Simulation summary

formula  symmetry  system  observed  functional  remark  result
monoclinic Ta₂NbW₃C₆  Cm  -  -  MS-PBEl  -  electronic density of states near the Fermi level (within about 0.4 eV) 0.503 states/eV per atom
cubic RhGaSb  F4̄3m  -  -  PET-OMat-S (machine-learned potential)  -  mean atomic volume 19.7 Å³ per atom
orthorhombic Zr₄Co  Ibam  -  -  DFT-r2SCAN  -  lattice parameter a 5.969 Å; unit cell dimension b 13.01 Å; lattice parameter c 5.314 Å; mass density 6.822 g/cc; avg. NN distance r_NN 2.684 Å; closest atom–atom distance 2.575 Å
rhombohedral Ag₃AuIn₄O₈  R3̄m  -  -  mBJ  doubtful  harmonic mean of the directional hole effective masses 1.037 m_e
rhombohedral HfZrGe₂  R3̄m  neutral Hf antisite on the Zr site, 28-atom cell, chemical potentials of the pure elements  -  DFT-r2SCAN  -  formation enthalpy 0.35 eV
trigonal K₆O₂Se  P3̄1m  -  -  HISS+SOC  -  calculated band-gap energy 2.51 eV
chalcopyrite CuGaSe₂  I4̄2d  Tl atom occupying a Ga lattice site, 6.25% Tl doping  undoped CuGaSe2 (chalcopyrite, I-42d): band gap = 1.68 eV  N12-SX  -  calculated largest eigenvalue gap in the neighborhood of the Fermi level 1.191 eV; calculated E_gap (HOMO-LUMO) 1.191 eV
tetragonal Mo₅Cr₄  I4/mmm  -  -  DFT-r2SCAN  -  enthalpy of formation 0.22 eV atom⁻¹
tetragonal ZrTa₂Nb₃(110)  P4/mmm  d_slab = 4.7 Å  -  r2SCAN+SOC  doubtful  electronic density of states near the Fermi level (within about 0.2 eV) 1.303 states/eV per atom
rhombohedral MgAgCl₃  R3̄  -  -  r2SCAN+D3(BJ)  -  mean atomic volume 21.8 Å³ per atom
Cr₃Co  -  film with its surfaces parallel to the (001) planes, ~8 Å slab cut parallel to {110} of the cubic parent structure, with Fe occupying the outermost Co sites  -  PBEsol+DMFT  -  largest paramagnetic-state d-shell local moment at long times 1.198 Bohr magnetons; instantaneous d-shell moment (maximum over sites) 2.489 Bohr magnetons; quasiparticle mass enhancement 1.999
orthorhombic Y₃Pd₄Ga₄  Immm  -  -  DFT-r2SCAN  -  lattice parameter a 4.162 Å; unit cell dimension b 7.047 Å; lattice parameter c 14.21 Å; mass density 7.739 g/cc; avg. NN distance r_NN 2.687 Å; average distance d_avg from Pd to the 6 nearest atoms 2.716 Å
Cd3S2Te  P3m1  (11-20) surface, 8.5 Å film  -  DFT-r2SCAN  -  surface energy σ 0.30 J/m^2
monoclinic Ti₃Ni₂Si₄(001)  C2/m  d_slab = 20.4 Å  -  DFT (LDA)  doubtful: it includes the strain energy of another functional's geometry  surface energy σ 1.82 J/m^2
orthorhombic Ga₅PSb₄(100)  Imm2  d_slab = 6.3 Å  -  DFT-HSE06  -  valence band maximum below the vacuum level 5.13 eV
rhombohedral Li₂Cd₂PSb  R3m  neutral Cd self-interstitial, supercell size: 24 atoms  -  DFT-PBEsol  -  calculated E_gap (HOMO-LUMO) 0.000 eV